Task: estimate the HSE06 on r2SCAN geometries result for a Zn atom (bonded to 4 O and 1 H; to 4 O without the defect; 2.04 Å from the defect) at an O vacancy holding one H (charge -1; as H on metal; the missing O was bonded to 1 In and 3 Zn; nearest metals Ga at 1.5 Å, In at 1.8 Å, Zn at 2.5 Å, Zn at 2.6 Å and Zn at 3.3 Å) in a-InGaZnO (In:Ga:Zn = 1:1:4) (remark: such values missed their lab check; a learned potential made the glass; metals trap two of the electrons, and in HSE06 such forms are almost never as stable as charge +1).
Answer: quadrupole coupling C_Q of ⁶⁷Zn 19.5 MHz

Q: What does HSE06 on r2SCAN geometries give for a Zn atom (bonded to 5 O; 3.26 Å from the defect) at an O vacancy holding one H (charge +1; as H on metal; the missing O was bonded to 2 Ga and 2 Zn; nearest metals Ga at 1.8 Å, Ga at 1.9 Å, Zn at 2.6 Å, Zn at 3.3 Å and Zn at 3.6 Å) in low-density amorphous InGaZnO4 (5.24 g/cm³) (remark: such values missed their lab check; a learned potential made the glass)?
A: The quadrupole coupling C_Q of ⁶⁷Zn is 9.6 MHz.

Task: estimate the HSE06 on r2SCAN geometries result for a Zn atom (bonded to 4 O; 2.57 Å from the defect) at interstitial H (charge -1; as a hydroxyl; nearest metals Zn at 2.5 Å, Zn at 2.6 Å, Zn at 2.7 Å, Zn at 3.0 Å and Zn at 3.0 Å) in a-GaZnO (Ga:Zn = 1:5) (remark: such values missed their lab check; a learned potential made the glass; it may ionize in a larger cell; metals trap two of the electrons, and in HSE06 such forms are almost never as stable as charge +1).
Answer: quadrupole coupling C_Q of ⁶⁷Zn 22.5 MHz

Q: What does LAK on r2SCAN geometries give for a Zn atom (bonded to 5 O at 1.89 to 2.29 Å) in a-InGaZnO (In:Ga:Zn = 2:2:1) (defect-free, quenched sample 4) (remark: such values missed their lab check; a learned potential made the glass; the sign means little, as η is near 1)?
A: The quadrupole coupling C_Q of ⁶⁷Zn is 24.0 MHz.

Task: estimate the HSE06 on r2SCAN geometries result for a Zn atom (bonded to 4 O at 1.88 to 2.05 Å) in amorphous In-Ga-Zn oxide (In:Ga:Zn = 5:1:6) (defect-free, quenched sample 1) (remark: such values missed their lab check; a learned potential made the glass; the sign means little, as η is near 1).
Answer: quadrupole coupling C_Q of ⁶⁷Zn -23.3 MHz

Task: estimate the LAK on r2SCAN geometries result for a Zn atom (bonded to 4 O; 2.54 Å from the defect) at interstitial H (charge -1; as a hydroxyl; nearest metals Zn at 2.5 Å, In at 2.7 Å, Ga at 2.8 Å, In at 2.8 Å and In at 3.0 Å) in amorphous In-Ga-Zn oxide (In:Ga:Zn = 1:3:2) (remark: such values missed their lab check; a learned potential made the glass; metals trap two of the electrons, and in HSE06 such forms are almost never as stable as charge +1; includes a lasting rearrangement of the glass).
Answer: quadrupole coupling C_Q of ⁶⁷Zn -20.5 MHz

Q: What does r2SCAN with semicore states give for a Zn atom (bonded to 4 O at 1.88 to 2.14 Å) in a-InZnO (In:Zn = 5:1) (defect-free, quenched sample 2) (remark: such values missed their lab check; a learned potential made the glass; the sign means little, as η is near 1)?
A: The quadrupole coupling C_Q of ⁶⁷Zn is -23.8 MHz.

Task: estimate the HSE06 on r2SCAN geometries result for a Zn atom (bonded to 4 O; 3.78 Å from the defect) at interstitial H (charge -1; as H on metal; nearest metals Zn at 1.7 Å, Zn at 1.8 Å, Ga at 2.2 Å, Zn at 2.9 Å and Zn at 3.1 Å) in a-InGaZnO (In:Ga:Zn = 1:1:2) (remark: such values missed their lab check; a learned potential made the glass; usually not the lowest form at this charge; includes a lasting rearrangement of the glass).
Answer: quadrupole coupling C_Q of ⁶⁷Zn -21.0 MHz

Task: estimate the LAK on r2SCAN geometries result for a Zn atom (bonded to 3 O; 3.50 Å from the defect) at an O vacancy holding one H (charge +1; as H on metal; the missing O was bonded to 2 In and 2 Zn; nearest metals Zn at 1.8 Å, Zn at 1.9 Å, In at 2.0 Å, In at 2.6 Å and In at 3.7 Å) in a-InGaZnO (In:Ga:Zn = 4:2:3) (remark: such values missed their lab check; a learned potential made the glass).
Answer: quadrupole coupling C_Q of ⁶⁷Zn 48.8 MHz

Q: What does r2SCAN give for a Zn atom (bonded to 4 O; 2.63 Å from the defect) at interstitial H (charge -1; as a hydroxyl; nearest metals Zn at 2.4 Å, Zn at 2.4 Å, Zn at 2.6 Å, In at 2.9 Å and In at 3.0 Å) in amorphous In-Ga-Zn oxide (In:Ga:Zn = 2:1:2) (remark: such values missed their lab check; a learned potential made the glass; it may ionize in a larger cell; metals trap two of the electrons, and in HSE06 such forms are almost never as stable as charge +1; includes a lasting rearrangement of the glass)?
A: The quadrupole coupling C_Q of ⁶⁷Zn is -11.8 MHz and the field-gradient asymmetry η is 0.85.

Task: estimate the HSE06 on r2SCAN geometries result for a Zn atom (bonded to 4 O; 3.31 Å from the defect) at an O vacancy (charge 0; the missing O was bonded to 1 In and 4 Zn; nearest metals Zn at 1.7 Å, Zn at 1.7 Å, In at 2.3 Å, Zn at 2.3 Å and Zn at 2.4 Å) in amorphous In-Zn oxide (In:Zn = 1:5) (remark: such values missed their lab check; a learned potential made the glass; it may ionize in a larger cell).
Answer: quadrupole coupling C_Q of ⁶⁷Zn 9.8 MHz

Task: estimate the HSE06 on r2SCAN geometries result for a Zn atom (bonded to 3 O; to 4 O without the defect; 2.25 Å from the defect) at an O vacancy holding one H (charge -1; as H on metal; the missing O was bonded to 3 In and 1 Zn; nearest metals In at 1.7 Å, Zn at 2.0 Å, Zn at 2.2 Å, Zn at 2.7 Å and Zn at 3.0 Å) in amorphous In-Zn oxide (In:Zn = 1:3) (remark: such values missed their lab check; a learned potential made the glass; it may ionize in a larger cell; metals trap two of the electrons, and in HSE06 such forms are almost never as stable as charge +1).
Answer: quadrupole coupling C_Q of ⁶⁷Zn 47.1 MHz

Q: What does LAK on r2SCAN geometries give for a Zn atom (bonded to 4 O at 1.92 to 2.05 Å) (the lower in coupling of 2 such) in a-GaZnO (Ga:Zn = 1:1) (defect-free, quenched sample 1) (remark: such values missed their lab check; a learned potential made the glass)?
A: The quadrupole coupling C_Q of ⁶⁷Zn is -19.8 MHz.

Q: What does LAK on r2SCAN geometries give for a Zn atom (bonded to 5 O; 2.49 Å from the defect) at interstitial H (charge +1; as a hydroxyl; nearest metals In at 2.3 Å, Zn at 2.5 Å, In at 2.6 Å, Zn at 3.0 Å and In at 3.1 Å) in amorphous In-Ga-Zn oxide (In:Ga:Zn = 2:1:3) (remark: such values missed their lab check; a learned potential made the glass)?
A: The quadrupole coupling C_Q of ⁶⁷Zn is -17.7 MHz.

Q: What does HSE06 on r2SCAN geometries give for a Zn atom (bonded to 4 O; 2.57 Å from the defect) at an O vacancy holding two H (charge +2; as one H on metal and a hydroxyl; the missing O was bonded to 3 In; nearest metals In at 1.8 Å, In at 2.5 Å, In at 2.7 Å, Zn at 3.3 Å and In at 3.5 Å) in a-InGaZnO (In:Ga:Zn = 3:1:1) (remark: such values missed their lab check; a learned potential made the glass)?
A: The quadrupole coupling C_Q of ⁶⁷Zn is 21.0 MHz.

Task: estimate the LAK on r2SCAN geometries result for a Zn atom (bonded to 4 O; 3.92 Å from the defect) at an O vacancy holding two H (charge 0; as two H on metals; the missing O was bonded to 4 In; nearest metals In at 2.3 Å, In at 2.6 Å, In at 2.6 Å, In at 2.8 Å and Zn at 3.0 Å) in a-InZnO (In:Zn = 1:2) (remark: such values missed their lab check; a learned potential made the glass; the sign means little, as η is near 1).
Answer: quadrupole coupling C_Q of ⁶⁷Zn 15.9 MHz

Task: estimate the HSE06 on r2SCAN geometries result for a Zn atom (bonded to 3 O; 3.57 Å from the defect) at interstitial H (charge +1; as a hydroxyl; nearest metals Ga at 2.4 Å, Ga at 2.5 Å, Zn at 2.8 Å, Zn at 2.9 Å and Zn at 3.3 Å) in a-GaZnO (Ga:Zn = 2:1) (remark: such values missed their lab check; a learned potential made the glass; includes a lasting rearrangement of the glass).
Answer: quadrupole coupling C_Q of ⁶⁷Zn 59.2 MHz

Q: What does LAK on r2SCAN geometries give for a Zn atom (bonded to 5 O; 3.74 Å from the defect) at an O vacancy (charge +2; the missing O was bonded to 2 Ga and 1 Zn; nearest metals Ga at 1.8 Å, Zn at 2.0 Å, Ga at 2.7 Å, Zn at 3.0 Å and Zn at 3.5 Å) in a-InGaZnO (In:Ga:Zn = 1:3:6) (remark: such values missed their lab check; a learned potential made the glass; includes a lasting rearrangement of the glass)?
A: The quadrupole coupling C_Q of ⁶⁷Zn is 32.7 MHz.

Q: What does r2SCAN give for a Zn atom (bonded to 4 O; 3.88 Å from the defect) at interstitial H (charge -1; as H on metal; nearest metals Zn at 1.7 Å, In at 1.8 Å, Zn at 2.5 Å, In at 2.8 Å and Zn at 3.3 Å) in a-InZnO (In:Zn = 1:1) (remark: such values missed their lab check; a learned potential made the glass; usually not the lowest form at this charge)?
A: The quadrupole coupling C_Q of ⁶⁷Zn is -24.9 MHz and the field-gradient asymmetry η is 0.56.

Task: estimate the HSE06 on r2SCAN geometries result for a Zn atom (bonded to 4 O; to 5 O without the defect; 2.63 Å from the defect) at an O vacancy holding one H (charge -1; as H on metal; the missing O was bonded to 1 In, 2 Ga and 1 Zn; nearest metals Zn at 1.5 Å, Ga at 1.8 Å, Ga at 2.1 Å, Zn at 2.6 Å and In at 3.6 Å) in a-InGaZnO (In:Ga:Zn = 2:3:1) (remark: such values missed their lab check; a learned potential made the glass; metals trap two of the electrons, and in HSE06 such forms are almost never as stable as charge +1).
Answer: quadrupole coupling C_Q of ⁶⁷Zn 35.2 MHz

Task: estimate the r2SCAN result for a Zn atom (bonded to 4 O; 3.95 Å from the defect) at an O vacancy holding two H (charge 0; as two H on metals; the missing O was bonded to 1 In, 1 Ga and 2 Zn; nearest metals In at 1.9 Å, Ga at 2.0 Å, Zn at 2.1 Å, Zn at 2.2 Å and Zn at 3.6 Å) in a-InGaZnO (In:Ga:Zn = 2:1:1) (remark: such values missed their lab check; a learned potential made the glass).
Answer: quadrupole coupling C_Q of ⁶⁷Zn 35.4 MHz and field-gradient asymmetry η 0.75

Q: What does r2SCAN give for a Zn atom (bonded to 3 O at 1.90 to 1.92 Å) in a-InGaZnO (In:Ga:Zn = 4:1:1) (defect-free, quenched sample 2) (remark: such values missed their lab check; a learned potential made the glass)?
A: The quadrupole coupling C_Q of ⁶⁷Zn is 50.8 MHz and the field-gradient asymmetry η is 0.24.